DFT results

Within HSE06 on r2SCAN geometries, an H atom (neighbours Ga at 1.56 Å (which has 3 O), In at 2.24 Å (5 O); nearest O at 2.69 and 2.85 Å) at an O vacancy holding one H (charge -1; as H on metal; the missing O was bonded to 2 In and 1 Ga; nearest metals Ga at 1.9 Å, In at 2.3 Å, In at 2.5 Å, In at 3.6 Å and Ga at 3.7 Å) in amorphous oxide of In and Ga in the atomic ratio 1:1 (remark: such values missed their lab check, which had only other elements; a learned potential made the glass; it may ionize in a larger cell; metals trap two of the electrons, and in HSE06 such forms are almost never as stable as charge +1) is found to have a quadrupole coupling C_Q of ²H of 0.083 MHz and a field-gradient asymmetry η of 0.10.
Within HSE06 on r2SCAN geometries, an H atom (of a hydroxyl; nearest O at 0.982 and 1.98 Å; its O has Zn at 2.07 Å (which has 5 O), Zn at 2.17 Å (4 O), In at 2.21 Å (5 O)) at interstitial H (charge -1; as a hydroxyl; nearest metals In at 2.4 Å, In at 2.5 Å, Zn at 2.6 Å, Zn at 2.8 Å and In at 3.0 Å) in amorphous oxide of In and Zn in the atomic ratio 1:3 (remark: such values missed their lab check, which had only other elements; a learned potential made the glass; it may ionize in a larger cell; metals trap two of the electrons, and in HSE06 such forms are almost never as stable as charge +1) is found to have a quadrupole coupling C_Q of ²H of 0.248 MHz and a field-gradient asymmetry η of 0.11.
Within r2SCAN, an H atom (neighbours Zn at 1.62 Å (which has 3 O), In at 2.00 Å (5 O), In at 2.44 Å (5 O); nearest O at 2.58 and 2.67 Å) at an O vacancy holding one H (charge +1; as H on metal; the missing O was bonded to 3 In and 1 Zn; nearest metals Zn at 1.9 Å, In at 2.1 Å, In at 2.2 Å, In at 2.8 Å and Zn at 3.0 Å) in amorphous 5:1:3 indium-gallium-zinc oxide (remark: such values missed their lab check, which had only other elements; a learned potential made the glass) is found to have a quadrupole coupling C_Q of ²H of 0.053 MHz and a field-gradient asymmetry η of 0.47.
An H atom (of a hydroxyl; nearest O at 1.022 and 1.50 Å; its O has Ga at 2.00 Å (which has 5 O), In at 2.14 Å (6 O)) at interstitial H (charge -1; as a hydroxyl; nearest metals In at 2.3 Å, Ga at 2.5 Å, Ga at 2.6 Å, Ga at 2.7 Å and Zn at 3.0 Å) in amorphous In-Ga-Zn oxide (In:Ga:Zn = 2:3:1) was studied in HSE06 on r2SCAN geometries (remark: such values missed their lab check, which had only other elements; a learned potential made the glass; metals trap two of the electrons, and in HSE06 such forms are almost never as stable as charge +1; includes a lasting rearrangement of the glass), where its quadrupole coupling C_Q of ²H equals 0.144 MHz and its field-gradient asymmetry η equals 0.12.
An H atom (neighbours Ga at 1.52 Å (which has 3 O); nearest O at 2.16 and 2.41 Å) at interstitial H (charge -1; as H on metal; nearest metals Ga at 1.5 Å, Ga at 2.2 Å, Ga at 2.6 Å, Ga at 3.2 Å and Ga at 3.3 Å) in amorphous oxide of In and Ga in the atomic ratio 1:5 was studied in LAK on r2SCAN geometries (remark: such values missed their lab check, which had only other elements; a learned potential made the glass; usually not the lowest form at this charge), where its quadrupole coupling C_Q of ²H equals 0.083 MHz and its field-gradient asymmetry η equals 0.27.
An H atom (of a hydroxyl; nearest O at 0.978 and 1.98 Å; its O has Ga at 1.83 Å (which has 4 O), Ga at 2.03 Å (6 O)) at interstitial H (charge -1; as a hydroxyl; nearest metals Ga at 2.3 Å, Ga at 2.5 Å, Ga at 2.7 Å, Ga at 2.8 Å and Ga at 3.0 Å) in amorphous Ga2O3 was studied in HSE06 on r2SCAN geometries (remark: such values missed their lab check, which had only other elements; a learned potential made the glass; metals trap two of the electrons; includes a lasting rearrangement of the glass), where its quadrupole coupling C_Q of ²H equals 0.252 MHz and its field-gradient asymmetry η equals 0.12.
An H atom (neighbours Ga at 1.66 Å (which has 3 O), In at 2.19 Å (5 O), In at 2.44 Å (5 O); nearest O at 2.66 and 2.84 Å) at an O vacancy holding two H (charge +2; as one H on metal and a hydroxyl; the missing O was bonded to 2 In and 2 Ga; nearest metals Ga at 1.9 Å, In at 2.2 Å, In at 2.3 Å, Ga at 3.3 Å and Ga at 3.5 Å) in amorphous oxide of In and Ga in the atomic ratio 2:1 was studied in LAK on r2SCAN geometries (remark: such values missed their lab check, which had only other elements; a learned potential made the glass), where its quadrupole coupling C_Q of ²H equals 0.057 MHz and its field-gradient asymmetry η equals 0.49.
Within r2SCAN, an H atom (of a hydroxyl; nearest O at 0.968 and 2.38 Å; its O has In at 2.22 Å (which has 6 O), In at 2.23 Å (6 O)) at interstitial H (charge -1; as a hydroxyl; nearest metals In at 2.5 Å, In at 2.6 Å, In at 2.8 Å, In at 2.9 Å and In at 3.3 Å) in amorphous oxide of In and Zn in the atomic ratio 1:2 (remark: such values missed their lab check, which had only other elements; a learned potential made the glass; metals trap two of the electrons, and in HSE06 such forms are almost never as stable as charge +1; includes a lasting rearrangement of the glass) is found to have a quadrupole coupling C_Q of ²H of 0.303 MHz and a field-gradient asymmetry η of 0.00.
An H atom (of a hydroxyl; nearest O at 0.973 and 2.23 Å; its O has Ga at 1.93 Å (which has 4 O), In at 2.33 Å (6 O), In at 2.60 Å (6 O)) at interstitial H (charge +1; as a hydroxyl; nearest metals Ga at 2.4 Å, Zn at 2.7 Å, In at 2.7 Å, Ga at 2.8 Å and In at 3.2 Å) in amorphous In-Ga-Zn oxide (In:Ga:Zn = 3:2:1) was studied in LAK on r2SCAN geometries (remark: such values missed their lab check, which had only other elements; a learned potential made the glass), where its quadrupole coupling C_Q of ²H equals 0.278 MHz and its field-gradient asymmetry η equals 0.04.
Within r2SCAN, an H atom (neighbours In at 1.84 Å (which has 4 O), In at 1.93 Å (5 O); nearest O at 2.56 and 2.65 Å; H at 2.06 Å) at an O vacancy holding two H (charge 0; as two H on metals; the missing O was bonded to 4 In; nearest metals In at 2.2 Å, In at 2.2 Å, In at 2.2 Å, In at 2.4 Å and In at 3.7 Å) in amorphous oxide of In and Ga in the atomic ratio 3:1 (remark: such values missed their lab check, which had only other elements; a learned potential made the glass) is found to have a quadrupole coupling C_Q of ²H of 0.066 MHz and a field-gradient asymmetry η of 0.14.
An H atom (neighbours Zn at 1.66 Å (which has 3 O), Zn at 1.68 Å (3 O); nearest O at 2.56 and 2.59 Å) at interstitial H (charge -1; as H on metal; nearest metals Zn at 1.7 Å, Zn at 1.7 Å, Zn at 2.6 Å, In at 2.6 Å and In at 3.3 Å) in amorphous In-Zn oxide (In:Zn = 1:5) was studied in HSE06 on r2SCAN geometries (remark: such values missed their lab check, which had only other elements; a learned potential made the glass; usually not the lowest form at this charge), where its quadrupole coupling C_Q of ²H equals -0.046 MHz and its field-gradient asymmetry η equals 0.51.
Within HSE06 on r2SCAN geometries, an H atom (of a hydroxyl; nearest O at 0.972 and 1.85 Å; its O has Zn at 1.87 Å (which has 4 O), Zn at 1.93 Å (4 O)) at interstitial H (charge +1; as a hydroxyl; nearest metals Zn at 2.4 Å, Zn at 2.5 Å, Ga at 2.6 Å, Zn at 2.7 Å and Ga at 3.4 Å) in amorphous oxide of Ga and Zn in the atomic ratio 1:2 (remark: such values missed their lab check, which had only other elements; a learned potential made the glass; includes a lasting rearrangement of the glass) is found to have a quadrupole coupling C_Q of ²H of 0.268 MHz and a field-gradient asymmetry η of 0.06.
An H atom (neighbours Zn at 1.65 Å (which has 3 O), Zn at 1.70 Å (3 O), Zn at 2.09 Å (2 O); nearest O at 2.63 and 2.64 Å) at an O vacancy holding one H (charge -1; as H on metal; the missing O was bonded to 4 Zn; nearest metals Zn at 1.6 Å, Zn at 1.8 Å, Zn at 2.1 Å, Zn at 2.3 Å and Zn at 3.1 Å) in amorphous Ga-Zn oxide (Ga:Zn = 1:5) was studied in HSE06 on r2SCAN geometries (remark: such values missed their lab check, which had only other elements; a learned potential made the glass; it may ionize in a larger cell; metals trap two of the electrons, and in HSE06 such forms are almost never as stable as charge +1), where its quadrupole coupling C_Q of ²H equals 0.051 MHz and its field-gradient asymmetry η equals 0.88.
An H atom (neighbours Zn at 1.64 Å (which has 3 O), Zn at 1.67 Å (4 O); nearest O at 2.63 and 2.77 Å) at interstitial H (charge -1; as H on metal; nearest metals Zn at 1.6 Å, Zn at 1.7 Å, Ga at 3.0 Å, Ga at 3.1 Å and Zn at 3.6 Å) in amorphous 1:1:4 indium-gallium-zinc oxide was studied in LAK on r2SCAN geometries (remark: such values missed their lab check, which had only other elements; a learned potential made the glass; usually not the lowest form at this charge), where its quadrupole coupling C_Q of ²H equals 0.073 MHz and its field-gradient asymmetry η equals 0.34.
An H atom (neighbours In at 1.81 Å (which has 5 O), In at 1.94 Å (4 O); nearest O at 2.63 and 2.68 Å) at an O vacancy holding one H (charge +1; as H on metal; the missing O was bonded to 2 In and 1 Ga; nearest metals In at 2.0 Å, Ga at 2.0 Å, In at 2.1 Å, Ga at 3.2 Å and Zn at 3.6 Å) in amorphous In-Ga-Zn oxide (In:Ga:Zn = 2:1:2) was studied in LAK on r2SCAN geometries (remark: such values missed their lab check, which had only other elements; a learned potential made the glass; includes a lasting rearrangement of the glass), where its quadrupole coupling C_Q of ²H equals 0.082 MHz and its field-gradient asymmetry η equals 0.02.
Within LAK on r2SCAN geometries, an H atom (neighbours Zn at 1.62 Å (which has 3 O), Zn at 1.83 Å (4 O); nearest O at 2.60 and 2.64 Å) at interstitial H (charge -1; as H on metal; nearest metals Zn at 1.6 Å, Zn at 1.8 Å, Ga at 2.5 Å, Zn at 3.1 Å and Zn at 3.3 Å) in amorphous 1:3:6 indium-gallium-zinc oxide (remark: such values missed their lab check, which had only other elements; a learned potential made the glass; usually not the lowest form at this charge) is found to have a quadrupole coupling C_Q of ²H of 0.048 MHz and a field-gradient asymmetry η of 0.76.
Within r2SCAN, an H atom (of a hydroxyl; nearest O at 1.062 and 1.41 Å; its O has Ga at 1.85 Å (which has 4 O), Ga at 1.87 Å (5 O)) at interstitial H (charge -1; as a hydroxyl; nearest metals Ga at 2.3 Å, Ga at 2.5 Å, Ga at 2.5 Å, Ga at 2.9 Å and In at 3.3 Å) in amorphous 1:4:1 indium-gallium-zinc oxide (remark: such values missed their lab check, which had only other elements; a learned potential made the glass; metals trap two of the electrons, and in HSE06 such forms are almost never as stable as charge +1; includes a lasting rearrangement of the glass) is found to have a quadrupole coupling C_Q of ²H of 0.089 MHz and a field-gradient asymmetry η of 0.26.
An H atom (neighbours In at 1.94 Å (which has 5 O), In at 2.01 Å (5 O); nearest O at 2.73 and 2.77 Å) at an O vacancy holding one H (charge +1; as H on metal; the missing O was bonded to 4 In; nearest metals In at 2.1 Å, In at 2.3 Å, In at 2.5 Å, In at 2.6 Å and Ga at 3.3 Å) in amorphous 4:1:1 indium-gallium-zinc oxide was studied in LAK on r2SCAN geometries (remark: such values missed their lab check, which had only other elements; a learned potential made the glass), where its quadrupole coupling C_Q of ²H equals -0.028 MHz and its field-gradient asymmetry η equals 0.67.
Within LAK on r2SCAN geometries, an H atom (of a hydroxyl; nearest O at 1.014 and 1.61 Å; its O has Zn at 2.05 Å (which has 5 O), Zn at 2.09 Å (5 O), In at 2.27 Å (6 O)) at interstitial H (charge -1; as a hydroxyl; nearest metals Zn at 2.2 Å, In at 2.4 Å, In at 2.6 Å, Zn at 2.7 Å and Zn at 2.8 Å) in amorphous 2:1:3 indium-gallium-zinc oxide (remark: such values missed their lab check, which had only other elements; a learned potential made the glass; it may ionize in a larger cell; metals trap two of the electrons, and in HSE06 such forms are almost never as stable as charge +1) is found to have a quadrupole coupling C_Q of ²H of 0.154 MHz and a field-gradient asymmetry η of 0.09.
Within LAK on r2SCAN geometries, an H atom (neighbours In at 1.75 Å (which has 4 O); nearest O at 2.49 and 2.77 Å) at an O vacancy with one H 2.7 Å away (charge -1; as H on metal; the missing O was bonded to 3 In; the metals nearest to the vacant site are Ga at 1.6 Å, In at 2.1 Å, In at 2.1 Å, In at 2.2 Å and In at 3.9 Å) in amorphous In-Ga-Zn oxide (In:Ga:Zn = 10:1:1) (remark: such values missed their lab check, which had only other elements; a learned potential made the glass; it may ionize in a larger cell; metals trap two of the electrons, and in HSE06 such forms are almost never as stable as charge +1) is found to have a quadrupole coupling C_Q of ²H of 0.059 MHz and a field-gradient asymmetry η of 0.07.
Within HSE06 on r2SCAN geometries, an H atom (neighbours In at 1.81 Å (which has 4 O), In at 2.15 Å (5 O); nearest O at 2.58 and 2.64 Å) at an O vacancy holding one H (charge +1; as H on metal; the missing O was bonded to 3 In; nearest metals In at 2.0 Å, In at 2.3 Å, In at 2.4 Å, In at 3.1 Å and In at 3.2 Å) in amorphous In-Zn oxide (In:Zn = 2:1) (remark: such values missed their lab check, which had only other elements; a learned potential made the glass; the structure isn't a minimum in HSE06) is found to have a quadrupole coupling C_Q of ²H of 0.042 MHz and a field-gradient asymmetry η of 0.63.